zinc-blende SeZn, (001) in-plane biaxial strain of +2.4%, no out-of-plane cell relaxation; PBE; lowest optical phonon at the zone centre (negative if imaginary) 195.0 cm⁻¹
Al2InN3 in I-4m2, No. 119, under biaxial strain of -1.5% in the (001) plane; PBEsol (remark: doubtful); hole mass (harmonic mean over directions) 0.500 m_e
BrIO6Rb2 in R3m, No. 160; LDA; volume 16.3 Å³ per atom
ordered Hf0.5Ti0.5Ge in P4/mmm, No. 123; PET-OMat-S (machine-learned potential); elastic constant C44 12.74 GPa; Poisson's ratio (Hill average) 0.357
cubic AlP, ε_[001] = +1.6%, uniaxial; LDA; hole mass (harmonic mean over directions) 0.345 m_e; energy relative to the unstrained cell 1.369 meV/atom; uniaxial stress, positive in tension 1.425 GPa
quartz (O2Si) in P3121, No. 152, (0001) in-plane biaxial strain of +3%, no out-of-plane cell relaxation; Vashishta (force field); energy relative to the unstrained cell 5.893 meV/atom; mean in-plane stress, positive in tension 2.362 GPa
YAg in Pm-3m; LDA; density of states within about 0.2 eV of the Fermi level 0.656 states/eV per atom; mean Fermi velocity 5.448 10⁵ m/s
ordered In0.5Ga0.5N in R-3m, No. 166, under biaxial strain of -2% in the (0001) plane; PBEsol; bulk modulus 230 GPa